{"compound": "InGaZnO4", "space_group": "P2/m", "system": "Ga on Zn's site next to interstitial O, Ga and Zn ordered in rows, charge 0, spin 1/2, about C1 symmetry, nucleus: Ga with 5 O at 1.82 to 2.25 Å, 4.21 Å from the atom with the most spin", "method": "r2SCAN on HSE06 geometries", "remark": "this charge is never the stable one", "⁶⁹Ga nuclear quadrupole coupling eQV_zz/h [MHz]": 18.8, "Voronoi atomic spin population ρ [electrons]": 0.004}
{"compound": "MgO", "space_group": "Fm-3m", "system": "interstitial Cl, in the lowest form on its migration path", "method": "r2SCAN meta-GGA", "remark": "not checked against measurements", "relaxation volume in charge state +1 with the Fermi level at the valence band maximum [Å³]": 27.7, "relaxation volume of the defect with charge +1, electron chemical potential at the CBM [Å³]": 37.6}
{"compound": "[Cu(H2PO2)(H2O)5]⁺ cation in water", "system": "octahedral, doublet, ligand bound by 1 O; ligand, in any protonation state: hypophosphite", "method": "ωB97M-V/SMD//B3LYP-D4 with no outer waters", "Cu–O(ligand) Wiberg bond index": 0.24, "Cu–Ow Wiberg bond index (min)": 0.07, "largest Cu–water Wiberg bond order": 0.18}
{"compound": "reaction Ta(N(CH3)2)3(NH)* → Ta(N(CH3)2)3N* + H* on N-terminated ε-TaN(10-11)", "method": "rev-vdW-DF2", "remark": "this method puts whole depositions too far uphill", "ΔrE for separately adsorbed species [eV]": -0.68}
{"compound": "Al(CH3) adsorbed on Al/Sc-terminated Al3Sc(111)", "method": "rev-vdW-DF2", "remark": "this method missed its lab check", "formation energy relative to Al(s), CH4(g) and H2(g) [eV]": 0.07}
{"compound": "reaction Ru(C6H6)(chd)* → Ru(cyclo[CCHCHCHCHCH])(chd)* + H* on Ru(0001) precovered with 1.3 C6H6 per nm²", "system": "1.59 nm² cell, chd: 1,3-cyclohexadiene", "method": "harmonic transition-state theory on optB88-vdW//rev-vdW-DF2", "remark": "the same calculation in rev-vdW-DF2 missed its lab check on clean surfaces' barriers; the barrier may be too high, as the path starts above the reactants' lowest state; any barrier to entering the layer is left out", "log10 γ (reaction probability per gas-phase collision with the surface, no blocking by the layer, 300 °C)": 0.0}
{"compound": "Sb adatom on a free-standing 1H-NbS2 monolayer containing a single top-layer S vacancy", "system": "where it lands from above", "method": "rev-vdW-DF2", "Bader charge of Sb [e]": 0.45, "Hirshfeld moment on Sb [Bohr magnetons]": 0.00, "M_tot [Bohr magnetons]": 0, "minimum Sb–Nb distance [Å]": 2.94}
{"compound": "methylated a-SiO2 representing SiOCH, with surface densities of 2.8 nm⁻² for Si-CH3 and 1.4 nm⁻² for OH", "system": "trimethylaluminium adsorbed, 1.45 nm² cell", "method": "HSE06-D3(BJ)//r2SCAN+rVV10", "remark": "not checked against measurements; one patch of a glass that a learned potential made; the slab may have a lower form", "molecular ΔE_ads (negative for binding) [eV]": -1.03}
{"compound": "unimolecular decomposition HfH2F⁻ → H⁻ + HfHF in vacuum", "method": "ωB97M-V//ωB97X-D3(BJ)", "remark": "not checked against measurements; spin-contaminated", "dissociation energy at 0 K [eV]": 3.02}
{"compound": "molybdenum disilicide", "space_group": "I4/mmm", "system": "Mn-on-Mo substitution", "method": "DFT (PBEsol)", "remark": "not checked against measurements; it's magnetic in only some functionals", "E_f − E_f,min for Mn sites, Mo-rich limit bounded by zero native defect formation energy [eV]": 2.61, "E_f − E_f,min for Mn sites, Si-rich limit bounded by zero native defect formation energy [eV]": 0.00, "defect formation energy relative to the lowest-energy Mn site, with chemical potentials halfway between their extremes [eV]": 0.00}
{"compound": "Cu(100) (clean surface)", "system": "ordered monolayer of the alkyne C10H18 (R-C≡CH → RCC* + ½ H2, R = octyl), 4.51 molecules per nm², 2 per cell", "method": "BEEF-vdW on rev-vdW-DF2 geometries", "remark": "this kind of calculation missed its lab check; such changes were mostly too negative", "overlayer-induced change in work function ΔW [eV]": -1.63}
{"compound": "amorphous Ta2O5 film surface with an areal OH density of 4.7/nm²", "system": "MoO2Cl2 adsorbed on a full inhibitor layer of ethanol (bound by EtOH + OH* → C2H5O* + H2O; 4.7 per nm²), 1.27 nm² cell, gas at 10 Pa", "method": "transition-state theory on ωB97M-V//r2SCAN+rVV10", "remark": "not checked against measurements; one patch of a glass that a learned potential made; the slab has a lower form; with estimated vibrations", "log10 of the equilibrium site occupancy (fraction of sites) by the intact molecule at 400 °C, neglecting reactions": -7.4}